DFT results

SevenNet-l3i5 (machine-learned potential) predicts that Co<sub>10</sub>CuPd [P-6m2, no. 187] (superlattice with a 1 + 1 repeat) has a volume of 11.5 Å³/atom.
PET-MAD-S 1.6 (machine-learned potential) gives KNaPo [P4/nmm, no. 129] a volume of 36.7 Å³/atom.
GGA-PBEsol gives RbAlAsH [R3m, no. 160] a volume of 22.8 Å³/atom.
r²SCAN predicts that ordered Zr<sub>2</sub>Te<sub>0.5</sub>Se<sub>0.5</sub> [C2/m, no. 12] has a volume of 23.3 Å³/atom.